Simulation summary

At the PBE0@PBE level, the (11-20) surface of trigonal HgCd2S3 (P3m1) (d_slab = 8.3 Å) shows an IP of 6.86 eV.